DFT results

- cubic SrTiO3, substitutional silicon on the oxygen site: DD-RSH-CAM (remark: the perfect host is probably unstable at 0 K; this charge state isn't settled) nearest-neighbour Si–Ti distance, charge state -2 2.21 Å, off-center displacement of Si (charge state -2) 0.15 Å